Simulation summary

We ran r²SCAN + spin-orbit coupling on Ru2SbAs3 (Pm) (remark: The undoped crystal's own electrons and holes change the coefficient by 10 μV/K or more up to 10¹⁹ per cm³ at 600 K and up to 10²⁰ at 900 K, and the second set's often at heavier doping and lower temperature too. Those values hang on the gap, and on giving electrons and holes the same relaxation time. r2SCAN usually makes a gap too narrow. HSE06 gives these bands a gap of 0.64 eV) and found that its undoped Seebeck coefficient (best conducting, 300 K) is 190 μV/K, its undoped Seebeck coefficient (best conducting, 600 K) is 98 μV/K, its undoped Seebeck coefficient (best conducting, 900 K) is 53 μV/K, its undoped Seebeck coefficient (second, 300 K) is 41 μV/K, its undoped Seebeck coefficient (second, 600 K) is -43 μV/K and its undoped Seebeck coefficient (second, 900 K) is -74 μV/K.